RPBE gives aluminum–titanium divacancy in tetragonal titanium trialuminide (Al3Ti) [I4/mmm, no. 139] (D022 structure) (remark: the same calculation in r2SCAN missed its lab check on diffusion in compounds) an E_f,eff (300 °C, stoichiometric composition) of 3.09 eV.
r²SCAN gives the aluminum adatom on the aluminum-terminated (001) face of D0_22-type Al3Nb (ideal cut, lowest-energy termination) (remark: not checked against measurements; this ideal face wouldn't be stable in equilibrium) an E_form^eff (T = 300 °C, vs. bulk crystal at exact stoichiometry) of -0.04 eV.
r²SCAN gives the Ru vacancy on Al/Ru-terminated Os2Al3-type Ru2Al3(110) (ideal cut) (remark: not checked against measurements; uses lower magnetic states in which it wasn't relaxed; this ideal face wouldn't be stable in equilibrium) an E_form^eff (T = 300 °C, vs. bulk crystal at exact stoichiometry) of 0.47 eV.
GGA-PBEsol predicts that Mo_Al-V_Al pair in cubic Mo3Al [Pm-3n, no. 223] (remark: the same calculation in r2SCAN missed its lab check on diffusion in compounds) has an E_f,eff (300 °C, stoichiometric composition) of 4.47 eV.
r²SCAN gives interstitial Si in VSi2 [P6222] (remark: not checked against measurements) an E_f,eff (300 °C, stoichiometric composition) of 4.56 eV.
GGA-PBEsol predicts that the Ti adatom on Al-terminated L10 TiAl(001) (ideal cut, lowest-energy termination) (remark: not checked against measurements; its lowest form is Ti on Al's site plus Al adatom; uses lower magnetic states in which it wasn't relaxed) has an E_form^eff (T = 300 °C, vs. bulk crystal at exact stoichiometry) of 0.73 eV.
r²SCAN gives Nb_Si-V_Si pair in hexagonal niobium disilicide (NbSi2) [P6_222, no. 180] (remark: this method missed its lab check on diffusion in compounds) an E_f,eff (300 °C, stoichiometric composition) of 4.40 eV.
RPBE predicts that Si_Zr-V_Zr pair in orthorhombic zirconium disilicide (ZrSi2) [Cmcm, no. 63] (remark: the same calculation in r2SCAN missed its lab check on diffusion in compounds) has an E_f,eff (300 °C, stoichiometric composition) of 2.61 eV.
RPBE gives aluminum–yttrium divacancy in cubic Al2Y [Fd-3m, no. 227] (remark: the same calculation in r2SCAN missed its lab check on diffusion in compounds) an E_f,eff (300 °C, stoichiometric composition) of 2.88 eV.
GGA-PBEsol predicts that a vacant Ca site on the Ca-terminated (001) facet of Al4Ca in the I4/mmm structure (ideal cut, lowest-energy termination) (remark: not checked against measurements; this ideal face wouldn't be stable in equilibrium) has an E_form^eff (T = 300 °C, vs. bulk crystal at exact stoichiometry) of -0.14 eV.
RPBE predicts that the Si adatom on the Si termination of C40-TaSi2(10-11) (top atoms shifted to the lowest form found in the cut's own cell) (remark: not checked against measurements) has an E_form^eff (T = 300 °C, vs. bulk crystal at exact stoichiometry) of 0.18 eV.
r²SCAN gives an adatom of silicon on the Si-terminated (211) facet of Ta2Si in the CuAl2 structure (ideal cut) (remark: not checked against measurements; another, rearranged cut of this plane is lower; this ideal face wouldn't be stable in equilibrium) an E_form^eff (T = 300 °C, vs. bulk crystal at exact stoichiometry) of -0.52 eV.
r²SCAN predicts that an adatom of ruthenium on the Ru–Si-terminated (211) facet of RuSi in the CsCl structure (ideal cut) (remark: not checked against measurements; its lowest form is Ru on Si's site plus Si adatom; may include the magnetism of the slab's underside; uses lower magnetic states in which it wasn't relaxed; this ideal face wouldn't be stable in equilibrium) has an E_form^eff (T = 300 °C, vs. bulk crystal at exact stoichiometry) of 2.07 eV.
RPBE gives the La vacancy on La-terminated C15 Al2La(100) (ideal cut, lowest-energy termination) (remark: not checked against measurements; uses lower magnetic states in which it wasn't relaxed; this ideal face wouldn't be stable in equilibrium) an E_form^eff (T = 300 °C, vs. bulk crystal at exact stoichiometry) of 0.08 eV.
RPBE gives Si on Y's site paired with one Y vacancy in YSi [Cmcm] (remark: the same calculation in r2SCAN missed its lab check on diffusion in compounds) an E_f,eff (300 °C, stoichiometric composition) of 4.17 eV.
GGA-PBEsol gives interstitial Ti in Al2Ti [Cmmm] (with the a axis shorter than b) (remark: not checked against measurements) an E_f,eff (300 °C, stoichiometric composition) of 4.17 eV.
GGA-PBEsol gives the Y adatom on Al/Y-terminated D019 Al3Y(10-10) (ideal cut, lowest-energy termination) (remark: not checked against measurements) an E_form^eff (T = 300 °C, vs. bulk crystal at exact stoichiometry) of 1.41 eV.
RPBE predicts that a Ca vacancy in orthorhombic calcium monosilicide (CaSi) [Cmcm, no. 63] (remark: the same calculation in r2SCAN missed its lab check on diffusion in compounds) has an E_f,eff (300 °C, stoichiometric composition) of 1.23 eV.
GGA-PBEsol gives Si_Rh-V_Rh pair in orthorhombic Rh2Si [Pnma, no. 62] (remark: the same calculation in r2SCAN missed its lab check on diffusion in compounds) an E_f,eff (300 °C, stoichiometric composition) of 3.92 eV.
r²SCAN gives interstitial Lu in LuSi [Cmcm] (remark: not checked against measurements; its lowest form is Lu on Si's site plus Si interstitial) an E_f,eff (300 °C, stoichiometric composition) of 6.66 eV.
r²SCAN predicts that the Zr vacancy defect on the CrB-type ZrSi(111) surface terminated by both Si and Zr atoms (ideal cut, lowest-energy termination) (remark: not checked against measurements) has an E_form^eff (T = 300 °C, vs. bulk crystal at exact stoichiometry) of 1.25 eV.
RPBE gives an adatom of aluminum on the Al–Zr-terminated (001) facet of ZrAl in the CrB structure (ideal cut) (remark: not checked against measurements; uses lower magnetic states in which it wasn't relaxed; this ideal face wouldn't be stable in equilibrium) an E_form^eff (T = 300 °C, vs. bulk crystal at exact stoichiometry) of -0.20 eV.
RPBE predicts that a Pd self-interstitial in trigonal Pd2Al3 [P-3m1, no. 164] (remark: not checked against measurements) has an E_f,eff (300 °C, stoichiometric composition) of 0.50 eV.
RPBE predicts that the Al vacancy on Al-terminated L12 Al3Zr(110) (ideal cut, lowest-energy termination) (remark: not checked against measurements) has an E_form^eff (T = 300 °C, vs. bulk crystal at exact stoichiometry) of 0.28 eV.